{"compound": "YScAlN3", "space_group": "Imm2", "system": "+2.4% uniaxial strain along [001]", "method": "GGA-PBEsol", "longest Y bond length in the first coordination shell [Å]": 2.397, "average strain perpendicular to the loading direction [%]": -0.506}
{"compound": "M'-YTaO4", "space_group": "P2/c, no. 13", "system": "(010) biaxial strain, ε = +2%", "method": "GGA-PBE", "longest Y bond length in the first coordination shell [Å]": 2.540, "strain perpendicular to the (010) plane [%]": -2.141}